Calculated properties

At the r2SCAN+rVV10 level, Ga2TlNaS4 (P4/mcc, #124) (remark: the crystal is unstable) shows a reaction energy for loss of solid sulfur of 0.76 eV per S atom.
At the r2SCAN+rVV10 level, K2CaY2S5 (R3m) (remark: the crystal is unstable) shows a reaction energy for loss of solid sulfur of 3.96 eV per S atom.